First-principles data

r2SCAN+rVV10 predicts that a cubic V3Sb(111)/trigonal La2O2S(0001) junction (remark: this method failed a lab check: work of separation) has a work of separation W_sep of 2.56 J/m^2. r2SCAN with HSE06 band edges predicts that a WSi2/Si(111) stack, with segregated Sr (remark: this method failed its lab check) has an n-SBH of 0.38 eV and a p-SBH of 0.74 eV. r2SCAN predicts that a Fe3Pt/GaN(000-1) stack has an interfacial energy σ of 1.63 J/m^2. a dielectric-dependent hybrid with spin–orbit coupling gives the junction between LaAl0.75In0.25O3 and SrHf0.25Ti0.75O3 on LaAl0.75In0.25O3(001) (remark: this method failed a lab check: barrier for electrons) a CBO (SrHf0.25Ti0.75O3 relative to LaAl0.75In0.25O3) of -2.475 eV. r2SCAN+rVV10 predicts that a hexagonal VP(10-10)/cubic TiW(100) [bcc (100)] junction has a work of separation W_sep of 3.97 J/m^2, a shortest distance across the interface of 2.35 angstrom and a junction contact potential of 1.03 eV. r2SCAN+rVV10 predicts that P63/mmc MoSe2(0001) on R-3m CdCN2(01-12) has a work of separation W_sep of 0.37 J/m^2, a shortest distance across the interface of 3.09 angstrom and an interfacial dipole of -0.20 eV. r2SCAN+rVV10 with HSE06 band edges predicts that hexagonal Ru2B3(10-12)/monoclinic Bi2O3(010) (remark: this method failed a lab check: a barrier's change between two metals on one substrate) has a p-SBH of 1.99 eV. r2SCAN predicts that a TiOs/AlN(000-1) stack has an interfacial energy σ of 3.31 J/m^2. r2SCAN predicts that IrGa on Ge(111) has an interfacial energy σ of 0.54 J/m^2. r2SCAN+rVV10 gives a tetragonal Cu2CdSiTe4(110)/orthorhombic LaYO3(100) junction a work of separation W_sep of 0.75 J/m^2, a shortest distance across the interface of 1.80 angstrom and an interfacial dipole of 0.72 eV. r2SCAN+rVV10 with HSE06 band edges predicts that trigonal GeO2(10-10) grown on orthorhombic ZrO2(210) has a VBO (GeO2 relative to ZrO2) of -0.89 eV and a CBO (GeO2 relative to ZrO2) of -0.96 eV. r2SCAN+rVV10 gives a cubic GdSb(100)/orthorhombic Sr2Nb2O7(010) junction a shortest distance across the interface of 2.31 angstrom and an interfacial dipole of 0.25 eV.